Computed values

r2SCAN meta-GGA run on MgScTi (I4mm, No. 107) finished: resistivity at 300 K = 28.2 μΩ cm
r2SCAN meta-GGA run on CaCuAg (Imma, No. 74) finished: resistivity at 300 K = 18.7 μΩ cm